Simulation summary

According to DFT-r2SCAN, monoclinic Zn2Ge2AsP3 (C2) has a field gradient Vzz (Zn) of 1.53 ×10²¹ V/m², a field gradient's asymmetry (Zn) of 0.17, a quadrupole coupling size (Zn) of 4.50 MHz, a highest NQR line (Zn) of 1.34 MHz, a field gradient Vzz (Ge) of -0.36 ×10²¹ V/m² and a field gradient's asymmetry (Ge) of 0.48.
At the DFT-r2SCAN level, CaRhPN (P4/nmm) shows a reflectance (450 nm) of 27 %, a reflectance (550 nm) of 25 %, a reflectance (633 nm) of 20 % and a reflectance (650 nm) of 21 %.
At the DFT-r2SCAN level, tetragonal intermetallic Sr4PdPt (P4/mmm) shows an elastic constant (C11) of 50.8 GPa, an elastic constant (C12) of 39.3 GPa, an elastic constant (C13) of 10.4 GPa, an elastic constant (C33) of 78.8 GPa, an elastic constant (C44) of 5.5 GPa and an elastic constant (C66) of 34.5 GPa.
According to DFT-r2SCAN, orthorhombic intermetallic Sc4Ga3Sn (Pmm2) has a field gradient Vzz (Sn) of -8.97 ×10²¹ V/m² and a field gradient's asymmetry (Sn) of 0.08.
According to DFT-r2SCAN, LaCu2Au (Cmcm) has a mean Bader basin volume (La) of 21.0 Å³, a mean Bader basin volume (Cu) of 16.0 Å³ and a mean Bader basin volume (Au) of 24.1 Å³.
At the DFT-r2SCAN level, tetragonal yttrium gallium aluminum carbide Y2GaAlC (P4/mmm) shows a permittivity at 633 nm (ε1) of -3.6 and a permittivity at 633 nm (ε2) of 26.
At the r2SCAN+rVV10 level, monoclinic La3BiPO (P21/m) shows a bulk modulus of 55 GPa.
At the DFT-r2SCAN level, La3Ir3Ga (Cmcm) shows a colour CIELAB (L*) of 75, a colour CIELAB (a*) of 1, a colour CIELAB (b*) of 0.00 and a colour CIELAB (C*) of 1.
According to DFT-r2SCAN, orthorhombic intermetallic Y5MgPd6 (Immm) has a formation energy of -0.85 eV per atom.
According to r2SCAN+rVV10, monoclinic lanthanum platinum selenide La6PtSe5 (C2/m) has an elastic constant (C44) of 42.4 GPa, an elastic constant (C55) of 46.5 GPa, an elastic constant (C66) of 34.5 GPa, an elastic constant (C15) of -15.2 GPa, an elastic constant (C25) of 17.0 GPa and an elastic constant (C35) of 1.1 GPa.
At the DFT-r2SCAN level, monoclinic sodium platinum oxide Na2Pt3O8 (C2/m) shows an other spins edge below the valence band top of 0.22 eV and an other spins edge above the conduction band bottom of 1.79 eV.
At the DFT-HSE06 level, rhombohedral lead zirconium titanium oxide Pb2ZrTiO6 (R3) shows a calculated band gap of 3.91 eV.
At the r2SCAN+rVV10 level, cubic rubidium silver zirconium selenide RbAg3ZrSe4 (P-43m) shows a mean Bader charge (Rb) of 0.82 e, a mean Bader charge (Ag) of 0.27 e, a mean Bader charge (Zr) of 1.88 e and a mean Bader charge (Se) of -0.88 e.
According to DFT-r2SCAN, 6H-perovskite Ba3YbRu2O9 has a site moments (Yb) of 0.85 μB.
At the DFT-r2SCAN level, triclinic manganese chromium selenide Mn2CrSe4 (P-1) shows a formation energy of -0.81 eV per atom.
At the r2SCAN+rVV10 level, cubic intermetallic Ba3RhBi (Pm-3m) shows an interband ε2 (0.5 eV) of 12, an interband ε2 (0.75 eV) of 12, an interband ε2 (1 eV) of 12, an interband ε2 (1.25 eV) of 14, an interband ε2 (1.5 eV) of 19 and an interband ε2 (2 eV) of 13.
At the r2SCAN+rVV10 level, LiGdPo2 (R-3m) shows an electron effective mass of 0.46 electron masses.
At the DFT-r2SCAN level, tetragonal niobium gallium germanide Nb5Ga2Ge (I4/mcm) shows a mean Bader basin volume (Nb) of 16.4 Å³, a mean Bader basin volume (Ga) of 16.5 Å³ and a mean Bader basin volume (Ge) of 19.8 Å³.
According to DFT-r2SCAN, hexagonal intermetallic LaPd2In (P63/mmc) has a calculated band gap of 0.00 eV.
At the DFT-r2SCAN level, orthorhombic intermetallic La5RuAg2 (Pbam) shows a width of hyperbolic range of 0.00 eV and a mean interband ε2 from 800 to 2500 nm of 43.
According to DFT-r2SCAN, orthorhombic intermetallic NbNiZn (Pmma) has a field gradient Vzz (Nb) of 1.18 ×10²¹ V/m², a field gradient's asymmetry (Nb) of 0.16, a quadrupole coupling size (Nb) of 9.17 MHz, a highest NQR line (Nb) of 1.52 MHz, a field gradient Vzz (Ni) of 0.85 ×10²¹ V/m² and a field gradient's asymmetry (Ni) of 0.74.
At the DFT-r2SCAN level, LaAu3Al7 (R-3c) shows an electrons per atom (filled shells, Al 3p) of 2.2 and a band centre from the Fermi level (filled shells, Al 3p) of -3.68 eV.
According to DFT-r2SCAN, monoclinic intermetallic Sc3Pt3Al8 (C2/m) has a plasma frequency of 3.18 eV, a rms Fermi velocity of 4.44 ×10⁵ m/s, a resistivity times mean free path of 22.7 ×10⁻¹⁶ Ω m², a lowest plasma frequency of 2.63 eV, a highest plasma frequency of 3.79 eV and a resistivity times mean free path along best axis of 16.4 ×10⁻¹⁶ Ω m².
At the r2SCAN+U level, LiUO3 (R3c) shows a bulk modulus of 92 GPa.